First-principles data

r2SCAN+U run on Co(SO4)F (P-1), for T = 600 K finished: lattice contribution to the thermal conductivity parallel to a = 1.6 W/(m K), κ_lat (b axis) = 1.7 W/(m K), c-axis phonon thermal conductivity kph = 2.0 W/(m K)
r²SCAN run on Hf2N2Se (P-3m1), for T = 600 K finished: κL = 6.8 W/(m K), isotope-pure lattice thermal conductivity (LTC) = 6.9 W/(m K), lattice thermal conductivity of a polycrystal with 100 nm grains = 5.5 W/(m K), thermal diffusivity due to phonons = 2.6 mm²/s, CV per unit volume = 2.59 MJ/(m³ K), Cv-weighted anharmonic phonon linewidth as % of frequency = 1.7
r2SCAN+U run on Mn3OF5 (C2/m), for T = 600 K finished: lattice contribution to the thermal conductivity parallel to a = 2.8 W/(m K), κ_lat (b axis) = 2.3 W/(m K), c-axis phonon thermal conductivity kph = 2.4 W/(m K)
r²SCAN run on KNiIO6 (potassium nickel(IV) periodate) (P312), for T = 600 K finished: κL = 4.2 W/(m K), isotope-pure lattice thermal conductivity (LTC) = 4.3 W/(m K), lattice thermal conductivity of a polycrystal with 100 nm grains = 3.5 W/(m K), thermal diffusivity due to phonons = 1.6 mm²/s, CV per unit volume = 2.63 MJ/(m³ K), Cv-weighted anharmonic phonon linewidth as % of frequency = 2.1
r2SCAN+U run on YCrGeO5 (Pbam), for T = 600 K finished: κL = 4.1 W/(m K), isotope-pure lattice thermal conductivity (LTC) = 4.1 W/(m K), lattice thermal conductivity of a polycrystal with 100 nm grains = 3.3 W/(m K), thermal diffusivity due to phonons = 1.2 mm²/s, CV per unit volume = 3.43 MJ/(m³ K), Cv-weighted anharmonic phonon linewidth as % of frequency = 3.6
r2SCAN+U run on MgNiGeO4 (Imma), at 600 K finished: lattice contribution to the thermal conductivity parallel to a = 14 W/(m K), κ_lat (b axis) = 15 W/(m K), c-axis phonon thermal conductivity kph = 14 W/(m K)
r2SCAN+rVV10 run on Ba3Ag2Zn2P4 (P-3m1), for T = 300 K finished: κL = 2.3 W/(m K), isotope-pure lattice thermal conductivity (LTC) = 2.3 W/(m K), lattice thermal conductivity of a polycrystal with 100 nm grains = 1.8 W/(m K), thermal diffusivity due to phonons = 1.4 mm²/s, CV per unit volume = 1.62 MJ/(m³ K), Cv-weighted anharmonic phonon linewidth as % of frequency = 2.8
r2SCAN+U run on Ca2CoTeO6 (P21/c), for T = 600 K finished: lattice contribution to the thermal conductivity parallel to a = 2.6 W/(m K), κ_lat (b axis) = 2.6 W/(m K), c-axis phonon thermal conductivity kph = 2.7 W/(m K)
r2SCAN+U run on ZnFeTi(PO4)3 (R3c), for T = 300 K finished: lattice contribution to the thermal conductivity parallel to a = 2.1 W/(m K), κ_lat (b axis) = 2.1 W/(m K), c-axis phonon thermal conductivity kph = 1.7 W/(m K)
r2SCAN+U run on Bi2MgMnO6 (R3), at 300 K finished: κL = 3.8 W/(m K), isotope-pure lattice thermal conductivity (LTC) = 3.8 W/(m K), lattice thermal conductivity of a polycrystal with 100 nm grains = 2.4 W/(m K), thermal diffusivity due to phonons = 1.4 mm²/s, CV per unit volume = 2.75 MJ/(m³ K), Cv-weighted anharmonic phonon linewidth as % of frequency = 3.7
r²SCAN run on GdZnAsO (P4/nmm), for T = 600 K finished: lattice contribution to the thermal conductivity parallel to a = 3.8 W/(m K), κ_lat (b axis) = 3.8 W/(m K), c-axis phonon thermal conductivity kph = 1.4 W/(m K)
r²SCAN run on B19 WIr, for T = 600 K (remark: metallic, and in good metals electrons carry most of the heat; by r2SCAN, their part is 62 W/(m K) at 300 K; the lattice part leaves out scattering by electrons, so may be too high) finished: lattice contribution to the thermal conductivity parallel to a = 18 W/(m K), κ_lat (b axis) = 24 W/(m K), c-axis phonon thermal conductivity kph = 11 W/(m K)
r²SCAN run on Sr2Mn2OSe2F2 (I4/mmm), for T = 300 K finished: lattice contribution to the thermal conductivity parallel to a = 2.1 W/(m K), κ_lat (b axis) = 2.1 W/(m K), c-axis phonon thermal conductivity kph = 0.92 W/(m K)
r²SCAN run on SnRuSbO6 (P42nm), for T = 300 K finished: κL = 32 W/(m K), isotope-pure lattice thermal conductivity (LTC) = 33 W/(m K), lattice thermal conductivity of a polycrystal with 100 nm grains = 16 W/(m K), thermal diffusivity due to phonons = 12 mm²/s, CV per unit volume = 2.64 MJ/(m³ K), Cv-weighted anharmonic phonon linewidth as % of frequency = 0.68
r²SCAN run on MgZn2TeO6 (C2/c), for T = 300 K finished: κL = 12 W/(m K), isotope-pure lattice thermal conductivity (LTC) = 12 W/(m K), lattice thermal conductivity of a polycrystal with 100 nm grains = 5.5 W/(m K), thermal diffusivity due to phonons = 4.4 mm²/s, CV per unit volume = 2.70 MJ/(m³ K), Cv-weighted anharmonic phonon linewidth as % of frequency = 1.4
r2SCAN+rVV10 run on PtSn3S8 (R-3m), for T = 300 K finished: lattice contribution to the thermal conductivity parallel to a = 20 W/(m K), κ_lat (b axis) = 20 W/(m K), c-axis phonon thermal conductivity kph = 2.2 W/(m K)
r²SCAN run on Ba3LaInO6 (R-3c), at 300 K finished: lattice contribution to the thermal conductivity parallel to a = 2.7 W/(m K), κ_lat (b axis) = 2.7 W/(m K), c-axis phonon thermal conductivity kph = 4.9 W/(m K)
r2SCAN+U run on MnTeO3 (Pnma), at 300 K finished: lattice contribution to the thermal conductivity parallel to a = 2.2 W/(m K), κ_lat (b axis) = 2.8 W/(m K), c-axis phonon thermal conductivity kph = 2.0 W/(m K)
r2SCAN+rVV10 run on Cs3TaS4 (Pnma), for T = 300 K finished: lattice contribution to the thermal conductivity parallel to a = 0.26 W/(m K), κ_lat (b axis) = 0.29 W/(m K), c-axis phonon thermal conductivity kph = 0.25 W/(m K)
r2SCAN+rVV10 run on MgCdSe2 (Pc), at 300 K finished: κL = 3.0 W/(m K), isotope-pure lattice thermal conductivity (LTC) = 3.1 W/(m K), lattice thermal conductivity of a polycrystal with 100 nm grains = 2.0 W/(m K), thermal diffusivity due to phonons = 2.0 mm²/s, CV per unit volume = 1.51 MJ/(m³ K), Cv-weighted anharmonic phonon linewidth as % of frequency = 2.0
r²SCAN run on Ca5Al6O14 (Cmc21), at 600 K finished: lattice contribution to the thermal conductivity parallel to a = 2.2 W/(m K), κ_lat (b axis) = 2.1 W/(m K), c-axis phonon thermal conductivity kph = 2.0 W/(m K)
r²SCAN run on CaPd(CO3)2 (R-3), at 300 K finished: lattice contribution to the thermal conductivity parallel to a = 5.8 W/(m K), κ_lat (b axis) = 5.8 W/(m K), c-axis phonon thermal conductivity kph = 5.0 W/(m K)
r²SCAN run on PdF4 (palladium(IV) fluoride) (Fdd2), for T = 600 K finished: lattice contribution to the thermal conductivity parallel to a = 1.9 W/(m K), κ_lat (b axis) = 2.5 W/(m K), c-axis phonon thermal conductivity kph = 1.3 W/(m K)
r²SCAN run on Ba3MgSi2 (Ibam), for T = 600 K finished: lattice contribution to the thermal conductivity parallel to a = 0.70 W/(m K), κ_lat (b axis) = 0.72 W/(m K), c-axis phonon thermal conductivity kph = 0.85 W/(m K)